At the Boltzmann equation in the hybrid HSE06 level, F₉O₆Y₇ (Pc, no. 7) (temperature: 300) shows an average lattice thermal conductivity at 300 K from the Boltzmann transport equation (HSE06) of 2.06 W/mK, a lowest principal lattice thermal conductivity (LTC) at 300 K from an HSE06 phonon BTE calculation of 1.84 W/mK, a κL,max/κL,min at 300 K (HSE06, BTE) of 1.34, a mean phonon Γ/ω (HSE06, 300 K) of 3.4 % and a HSE06 coherence fraction κC/(κP + κC) at 300 K of 38 %.
Experiment gives Sr2NiWO6 (tetragonal double perovskite, I4/m) a density of 6.97 g/cm³ (powder, nanostructure, 292 K, X-ray density, nanocrystalline, 49 nm crystallites, XRD Rietveld refinement). According to r2SCAN+U, Sr₂NiWO₆ (strontium nickel tungstate) (I4/m, no. 87) has a crystal density of 6.94 g/cm^3 and a formation energy ΔEcp relative to the most competing phases of -33 meV atom⁻¹.
At the r2SCAN+rVV10 level, LaPb₄Se₆Tl (I4₁/amd, no. 141) shows a volume per atom of 30 Å^3/atom.
According to r2SCAN, CaMgMn₂O₄ (Pmmn, no. 59) has a crystal density of 3.81 g/cm^3 and a cohesive energy Ec of 5.11 eV atom⁻¹.
According to r2SCAN, Cs₂GePb (I4̄2d, no. 122) has a volume per atom of 44 Å^3/atom.
At the PBEsol level, Mo₂Na₂O₁₂TlW₂ (P4₂/nnm, no. 134) (wavelength: 555, thickness: 200) shows an a* (redness/greenness) of 14, a b* (yellowness/blueness) of -14, a CIELAB chroma of 20, a solar-weighted absorptance of a planar surface of 51 %, a visible light transmittance of a film 200 nm thick of 10 % and a width of the spectral range with hyperbolic behavior of 0.00 eV.
At the Boltzmann equation in PET-MAD, on a structure that the potential relaxed and DFT didn't level, Be₃O₁₂Sc₂Th₃ (Ia3̄d, no. 230) (temperature: 300) shows a MLIP-BTE ⟨κ_lat⟩ at 300 K of 7.59 W/mK, a lattice thermal conductivity along the most conductive direction at 300 K from the Boltzmann transport equation with a machine-learned potential of 7.59 W/mK, a Boltzmann-transport lattice thermal conductivity κl along the poorest-conducting direction at 300 K from a machine-learned force field of 7.59 W/mK, a lattice thermal conductivity anisotropy ratio κ_max/κ_min at 300 K (BTE, machine-learned potential) of 1.00, a direction-averaged LTC in the isotopically pure limit at 300 K (MLP-based phonon BTE) of 7.60 W/mK and a phonon ⟨Γ/ω⟩ at 300 K (MLIP, BTE) of 1.64 %.
At the r2SCAN level, the (110) surface of Ga4Al2P4S3 (Imm2) shows a surface energy per unit area of 0.8 J/m2.
According to r2SCAN+rVV10, As₈Mg₃Zn₉ (I2₁2₁2₁, no. 24) (spin-paired calculation) has an enthalpy of formation of -0.3 eV atom⁻¹.
At the r2SCAN+rVV10 level, CuHf₃ScTe₂Zr₂ (Pnma, no. 62) shows a shear modulus of 39 GPa and a Young's modulus E of 105 GPa.
At the r2SCAN level, AlGa₂N₃ (Imm2, no. 44) shows a magnetization M of 0.0 Bohr magnetons per atom.
According to G₀W₀@r2SCAN, BiSb (bismuth antimonide) (Imm2, no. 44) has an inelastic lifetime τ of 2 eV electrons in the G0W0 approximation of 16.9 fs, a hot-electron inelastic mean free path at 2 eV calculated with G0W0 of 24.0 nm, a hot-electron inelastic mean free path at 5 eV calculated with G0W0 of 2.4 nm, a τh at 2 eV (G₀W₀) of 17.4 fs and an inelastic mean free path (IMFP) of 2 eV holes from G₀W₀ of 16.9 nm.
According to AMSET without the carriers' screening of phonons (r2SCAN's bands fitted to HSE06's, with spin-orbit coupling), BiCd₂I₄Sb (R3m, no. 160) (temperature: 600, bands: hse06, carriers: electrons, doping: 19) has a S (AMSET, ne = 10¹⁹ cm⁻³, T = 600 K) of -409 uV/K, a maximum n-type power factor at 600 K (AMSET) of 8.0 μW/(cm K²), an AMSET power factor at 600 K and optimal electron doping along the most favourable axis of 11.5 μW/(cm K²), a ratio of the maximum n-type power factor along the best axis to the worst-axis power factor at the same carrier concentration (AMSET, 600 K) of 11.9 and a maximum figure of merit zT under electron doping at 600 K using an assumed lattice thermal conductivity of 0.39.
According to r2SCAN+rVV10, the (1 1 1) face of Ag₃AuMg₄Sb₄ (I4̄c2, no. 120) has a surface energy per unit area of 0.8 J/m2.
At the HSEsol level, Be₃HgTe₄ (I4̄2m, no. 121) shows a high-frequency dielectric constant of 7.88, a lowest optical phonon frequency at Γ of 58 cm⁻¹ and a maximum zone-center phonon frequency with LO-TO splitting of 513 cm⁻¹.
According to HSE06, Ge₄O₉Ra (P6̄c2, no. 188) has a volume per atom of 14 Å^3/atom.
At the r2SCAN level, the (110) surface of Sm3Ni2B2N3 (I4/mmm) (no spin) shows a surface energy per unit area of 1.4 J/m2.
At the Boltzmann equation in PET-MAD, on a structure that the potential relaxed and DFT didn't level, BeAlAsPo (R3m) (temperature: 300) shows a MLIP-BTE ⟨κ_lat⟩ at 300 K of 46.80 W/mK, a lattice thermal conductivity along the most conductive direction at 300 K from the Boltzmann transport equation with a machine-learned potential of 52.14 W/mK, a Boltzmann-transport lattice thermal conductivity κl along the poorest-conducting direction at 300 K from a machine-learned force field of 36.12 W/mK, a lattice thermal conductivity anisotropy ratio κ_max/κ_min at 300 K (BTE, machine-learned potential) of 1.44, a direction-averaged LTC in the isotopically pure limit at 300 K (MLP-based phonon BTE) of 46.80 W/mK and a phonon ⟨Γ/ω⟩ at 300 K (MLIP, BTE) of 0.40 %.
In experiments on Fe2O3 (hematite, R-3c), the density is 5.26 g/cm³ (from specific gravity). According to r2SCAN+U, post-perovskite iron sesquioxide has a crystal density of 5.55 g/cm^3 and a formation energy ΔEcp relative to the most competing phases of 176 meV atom⁻¹.
At the HSE06, on the structure from r2SCAN+U, of the electrons alone, at long wavelengths level, Ge₇Mn₆O₃₀Ti₅ (P1̄, no. 2) shows a real part of the refractive index of 2.010 and a Δn of 0.121.
According to r2SCAN, C₄OSi₄ (P3̄m1, no. 164) has a magnetization M of 0.0 Bohr magnetons per atom.
At the r2SCAN level, B₆Co₂₀Ta₃ (Fm3̄m, no. 225) shows a crystal density of 10.21 g/cm^3, a formation energy ΔEcp relative to the most competing phases of 33 meV atom⁻¹, a cohesive energy Ec of 5.59 eV atom⁻¹ and a D(EF) of 0.65 per eV per atom.
According to r2SCAN, Co₂GaGe₂Ni (Cmmm, no. 65) (spin-orbit: if heavy) has a r2SCAN electron-phonon resistivity at 300 K in the lowest-resistivity direction, including any SOC correction of 2.92 μΩ-cm, a r2SCAN electrical resistivity anisotropy ratio (max/min, including any SOC correction) of 17.11, a phonon-limited resistivity at 77 K from the Ziman formula (r2SCAN, including any spin-orbit correction) of 1.12 μΩ-cm, a phonon-limited TCR at 300 K (r2SCAN, including any SOC correction) of 0.368 % per K, a Drude momentum relaxation time of electrons at 300 K in r2SCAN, with any spin-orbit coupling correction included of 24.1 fs and a plasma frequency (r2SCAN, with any SOC correction) of 5.12 eV.
At the r2SCAN+rVV10 level, the (1 1 4) face of ORb₄ (I4/mmm, no. 139) shows a surface energy per unit area of 0.2 J/m2.